DFT results

At the r²SCAN with the gap of HSE06, with independent particles level, Co4RuBe20Al4Si in R3m shows a thin-film extinction coefficient (k) at λ = 365 nm of 2.49 and a thin-film refractive index (n) at λ = 365 nm of 3.94. According to r²SCAN, with independent particles, intermetallic Ta3Re2Au5 in P4/mmm has a thin-film extinction coefficient (k) at λ = 365 nm of 2.77 and a thin-film refractive index (n) at λ = 365 nm of 2.64. At the r²SCAN with the gap of HSE06, with independent particles level, the bismuth niobium oxide BiNbO4 in Pnna shows a thin-film extinction coefficient (k) at λ = 365 nm of 0.00 and a thin-film refractive index (n) at λ = 365 nm of 2.49. According to r²SCAN+rVV10 with the gap of HSE06, with independent particles, RuSiSe in P21/c has a thin-film extinction coefficient (k) at λ = 365 nm of 1.64 and a thin-film refractive index (n) at λ = 365 nm of 4.04. According to r²SCAN, with independent particles, the lead thorium oxide PbTh2O2 in P-3m1 has a thin-film extinction coefficient (k) at λ = 365 nm of 1.68 and a thin-film refractive index (n) at λ = 365 nm of 2.22. At the r²SCAN, with independent particles level, the hafnium rhenium boride HfRe2B in Cmcm shows a thin-film extinction coefficient (k) at λ = 365 nm of 2.96 and a thin-film refractive index (n) at λ = 365 nm of 3.58. At the r²SCAN+rVV10, with independent particles level, 2H-TaS2 shows a thin-film extinction coefficient (k) at λ = 365 nm of 1.06 and a thin-film refractive index (n) at λ = 365 nm of 3.22. According to r²SCAN+U with the gap of HSE06, with independent particles, Li4CuNb5O10 in P-6m2 has a thin-film extinction coefficient (k) at λ = 365 nm of 0.80 and a thin-film refractive index (n) at λ = 365 nm of 3.43. According to r²SCAN with the gap of HSE06, with independent particles, half-Heusler LiInSi has a thin-film extinction coefficient (k) at λ = 365 nm of 2.97 and a thin-film refractive index (n) at λ = 365 nm of 4.48. At the r²SCAN, with independent particles level, the nickel tungsten telluride Ni2WTe2 in Pnma shows a thin-film extinction coefficient (k) at λ = 365 nm of 2.45 and a thin-film refractive index (n) at λ = 365 nm of 2.62. According to r²SCAN+U with the gap of HSE06, with independent particles, the nickel palladium oxide NiPdO2 in Pmna has a thin-film extinction coefficient (k) at λ = 365 nm of 0.88 and a thin-film refractive index (n) at λ = 365 nm of 3.70. According to r²SCAN with the gap of HSE06, with independent particles, the magnesium tantalum sulfide MgTa2S4 in Pnnm has a thin-film extinction coefficient (k) at λ = 365 nm of 1.56 and a thin-film refractive index (n) at λ = 365 nm of 2.73. At the r²SCAN, with independent particles level, the rubidium strontium iron phosphide RbSrFe4P4 in P4/mmm shows a thin-film extinction coefficient (k) at λ = 365 nm of 1.70 and a thin-film refractive index (n) at λ = 365 nm of 1.91. At the r²SCAN, with independent particles level, the niobium molybdenum nitride Nb3MoN4 in P-6m2 shows a thin-film extinction coefficient (k) at λ = 365 nm of 2.30 and a thin-film refractive index (n) at λ = 365 nm of 3.94. According to r²SCAN, with independent particles, the chromium niobium molybdenum oxide Cr2Nb8Mo4O7 in P4/mmm has a thin-film extinction coefficient (k) at λ = 365 nm of 2.82 and a thin-film refractive index (n) at λ = 365 nm of 2.88. According to r²SCAN, with independent particles, the dysprosium lead nitride Dy2PbN in P63/mmc has a thin-film extinction coefficient (k) at λ = 365 nm of 2.10 and a thin-film refractive index (n) at λ = 365 nm of 1.83.